Q: What does r2SCAN meta-GGA give for the (10-11) surface of MgB (space group R-3m) (ending in half a plane of Mg over Mg and, on the other side, ending in half a plane of Mg over B)?
A: The avg. surface energy γs is 1.60 J m-2 and the isotropic part of the mean tensile surface stress is 0.7 N/m.

Task: estimate the r²SCAN+rVV10 with HSE06 band edges result for F on O's site in ZnMoTeO6 (space group P21212) (site 4c at 0.22 0.67 0.11).
Answer: zero-phonon line for hole capture in charge state 0 3.32 eV, dFC (hole capture, initial charge state 0) 0.98 eV, mean phonon energy ħω for hole capture at q = 0 70 meV, lower-bound Huang-Rhys factor for capture of a hole by the defect with charge 0 14.1, classical hole capture barrier from the configuration coordinate diagram (initial charge 0) 1.39 eV and Eem (radiative h⁺ capture, initial charge 0) 2.34 eV

Task: estimate the r²SCAN+rVV10 with HSE06 band edges result for a Mg vacancy in monoclinic Mg2CdSe3 (space group Cc) (site 4a at 0 0.08 0, in the growth that favours it most).
Answer: E_f(q = +4, EF = E_VBM) 1.92 eV, E_f(q = +3, EF = E_VBM) 1.23 eV, E_f(q = +2, EF = E_VBM) 1.12 eV, E_f(q = 0, EF = E_VBM) 2.70 eV, E_f(q = -1, EF = E_VBM) 3.25 eV and E_f(q = -2, EF = E_VBM) 5.03 eV

Task: estimate the r²SCAN with HSE06 band edges result for Si on the N site in chalcopyrite beryllium silicon nitride (space group I-42d) (in the growth that favours it most).
Answer: E_f(q = +3, EF = E_VBM) 0.59 eV, E_f(q = +2, EF = E_VBM) 2.20 eV, E_f(q = +1, EF = E_VBM) 4.29 eV, E_f(q = 0, EF = E_VBM) 7.08 eV and E_f(q = -1, EF = E_VBM) 10.88 eV